First-principles data

| formula | system | theory | remark | cation layer 1–2 spacing (numbering from the +P face) [Å] | cation layer 2–3 spacing (numbering from the +P face) [Å] | cation layer 3–4 spacing (numbering from the +P face) [Å] | cation layer 4–5 spacing (numbering from the +P face) [Å] | cation layer 5–6 spacing (numbering from the +P face) [Å] | cation layer 6–7 spacing (numbering from the +P face) [Å] |
|---|---|---|---|---|---|---|---|---|---|
| Pca2_1 ZrO2 (101) slab in vacuum (12 cation layers) | polarization along c, 1 F⁻ adsorbed on the positive surface and 1 O replaced by F on the negative surface per 37 Å² cell | r2SCAN+rVV10 | not checked against measurements | 1.676 | 1.837 | 1.836 | 1.825 | 1.822 | 1.831 |